HfO₂:(Sc,V) in the polar Pca2₁ phase, on 6.25% and 6.25% of cation sites respectively (cell and ions relaxed to zero stress, single Hf₂₈Sc₂V₂O₆₄ SQS cell) was studied in LDA, where its mean static relative permittivity at constant strain equals 25.2, its static k value along the long a-axis at fixed strain equals 22.9, its ε_b at fixed strain (static) equals 27.5 and its clamped static relative permittivity along the polar axis c equals 25.1. Within HSE, Co_Hf in Hf1 O4 Zr1 in No. 65 (Δμ_i = 0 for all elements, relative to the elemental phases) (remark: a hybrid suits this metal reservoir poorly; not checked against measurements) is found to have a defect formation energy E^f for a mid-gap Fermi level of 6.89 eV, a lowest-formation-energy charge state at midgap of -2 e, a formation energy in the +3 charge state with the Fermi level at the valence band maximum of 8.00 eV, a formation energy in the +2 charge state with the Fermi level at the valence band maximum of 8.27 eV, a formation energy in the -1 charge state with the Fermi level at the valence band maximum of 10.43 eV and a formation energy in the -2 charge state with the Fermi level at the valence band maximum of 12.25 eV. the reaction Ti(cyclo[CCHCHCHCH])Cl3* → TiCl3* + cyclo[CCHCHCHCH]* on Si-terminated C49-TiSi2(021) (axes a < c < b) was studied in rev-vdW-DF2 (remark: this method missed its lab check; the saddle has no imaginary mode on a rigid slab; a much lower path may exist; DFT didn't follow the whole path), where its activation energy (E_a) relative to the adsorbed reactant state equals 1.20 eV. the reaction Rh(EtCp)(chd)* + O* → Rh(chd)* + cyclo[C(CH2CH3)CH(O)CHCHCH]* on Rh(100) (chd: 1,3-cyclohexadiene) was studied in harmonic transition-state theory on optB88-vdW//rev-vdW-DF2 (remark: the same calculation in rev-vdW-DF2 missed its lab check on barriers; the path may rise further; only an estimate, as no saddle converged), where its log10 of the forward rate constant in s⁻¹ at 200 °C, per site at unit coverages equals 7.5, its log10 of the forward rate constant in s⁻¹ at 300 °C, per site at unit coverages equals 8.4, its log10 of the forward rate constant in s⁻¹ at 400 °C, per site at unit coverages equals 9.0 and its 300 °C reverse rate constant per site at unit coverages, log10(k/s⁻¹) equals -7.5. The ligand transfer Cl* + Zn(C2H5)2 → C2H5* + ZnCl(C2H5), which hands C2H5 to a top La atom (originally bonded to 8 Cl) on (101̄0)-oriented LaCl₃ surface (periodic surface cell, 1.96 nm² in area) was studied in HSE06-D3(BJ)//r2SCAN+rVV10 (remark: not checked against measurements), where its pre-reaction adsorption energy, negative for a bound state equals -0.96 eV, its ΔE_r from isolated reactants to desorbed products equals 1.01 eV, its reaction energy from the separated reactants to the adsorbed products, before desorption equals -0.07 eV and its energy to desorb the gaseous product equals 1.08 eV. C₂H₆/Ir(100) was studied in r2SCAN+rVV10//rev-vdW-DF2 (remark: the same calculation in rev-vdW-DF2 missed its lab check on binding energies), where its adsorption free energy in the harmonic approximation at 200 °C and 10 Pa equals 0.55 eV, its adsorption free energy in the harmonic approximation at 300 °C and 10 Pa equals 0.75 eV and its adsorption free energy in the harmonic approximation at 400 °C and 10 Pa equals 0.94 eV. An In atom (bonded to 5 O; 3.84 Å from the defect) at an O vacancy holding two H (charge +2; as one H on metal and a hydroxyl; the missing O was bonded to 2 In and 1 Ga; nearest metals Ga at 1.8 Å, In at 2.0 Å, In at 2.3 Å, In at 3.2 Å and In at 3.5 Å) in a-InGaZnO (In:Ga:Zn = 10:1:1) was studied in HSE06 on r2SCAN geometries (remark: such values missed their lab check, which had only other elements; a learned potential made the glass), where its ¹¹⁵In quadrupole coupling C_Q (eQV_zz/h) equals 236 MHz. A C atom (bonded to H and 2 O) of intact adsorbed HCOOH on hydroxylated monoclinic HfO₂(001) surface (7.6 bridging OH/nm²) (adsorbed at an areal density of 0.95/nm²) was studied in PBEsol ΔSCF on r2SCAN+rVV10 geometries (remark: not checked against measurements; at best metastable, as a reacted form is lower; less sure, as electrons probably drifted into a level that the hole pulls down), where its C 1s core-electron binding energy shift (ΔCEBE) from C attached to H and 2 O in gaseous HCOOH equals -1.27 eV. Within ωB97M-V//ωB97X-D3(BJ), the product complex for the gas-phase abstraction reaction Ga(C₂H₅)₃ + O → Ga(CH₃CH)(C₂H₅)₂ + OH (total spin 1) (remark: not checked against measurements) is found to have an enthalpy change from the free reactants at 298 K of -217.5 kJ/mol. Ni1 Si2 in No. 225 (cubic fluorite, shear plane (001), shear direction [110], all other σ_ij = 0) was studied in r²SCAN, where its true shear stress τ at γ = 21% equals 14.6 GPa, its true shear stress τ at γ = 24.5% equals 16.5 GPa and its true shear stress τ at γ = 28% equals 18.2 GPa. An O atom (bonded to 2 In and 2 Zn; 2.81 Å from the defect) at an O vacancy (charge +2; the missing O was bonded to 2 In and 2 Zn; nearest metals In at 2.4 Å, In at 2.7 Å, Zn at 2.7 Å, Zn at 2.7 Å and Zn at 2.7 Å) in a-InZnO (In:Zn = 1:1) was studied in r²SCAN (remark: such values missed their lab check; a learned potential made the glass), where its ¹⁷O quadrupolar coupling constant C_Q equals -2.44 MHz and its EFG tensor asymmetry equals 0.10. Within HSE, an As vacancy with extra Cl near the As-terminated In₀.₅Ga₀.₅As(001)/Al₂O₃ interface (d = 1.1 Å into In₀.₅Ga₀.₅As, interface 1: upper As-term. In₀.₅Ga₀.₅As(001)/Al₂O₃) (remark: one site in one model) is found to have a total spin moment in charge state +2 of 0.00 μ_B, a minimum bond length at the Cl atom (Cl–Al bond), charge state +2 of 2.176 Å and an atomic charge of Cl in the intrinsic atomic orbital basis, charge state +2 of -0.28 e.